1. HfGe₂MoTe₃O₂F₁₆ (C2): DD-r2SCANH with spin-orbit coupling calculated bandgap energy 3.7 eV
2. Cu₂MgTiO₄ (C2/m): DFT-r2SCAN calculated bandgap energy 1.0 eV